| crystal | case | method | remark | electron barrier (interface that the polarization points away from) [eV] | electron barrier (interface that the polarization points toward) [eV] | hole barrier (interface that the polarization points away from) [eV] | hole barrier (interface that the polarization points toward) [eV] |
|---|---|---|---|---|---|---|---|
| shorted FeCAP made of (001)-oriented Pca21 Hf0.5Zr0.5O2 and W(110) electrodes | 8 cation planes thick, ordered alloy, bcc W strained to fit the film, abrupt single-domain model, polarization counted from cubic fluorite, with V in place of all the outermost cations and 1/2 O added for each outermost cation at its top interface, polarized toward the top interface | HSE06 band edges on the r²SCAN+rVV10 line-up | this method missed its lab check; sensitive to spin | 2.05 | 2.96 | 3.74 | 2.83 |
| MFM capacitor at V = 0 (film: Pca21 Hf0.5Zr0.5O2 (001), both electrodes: TiN (111) with Ti termination) | 8 cation planes thick, ordered alloy, rock-salt TiN strained to fit the film, abrupt single-domain model, polarization counted from cubic fluorite, with 1/2 H added for each outermost cation at its top interface, polarized toward the top interface | LDA on r²SCAN+rVV10 geometries | the same calculation in HSE06 missed its lab check | 0.79 | 1.24 | 3.21 | 2.77 |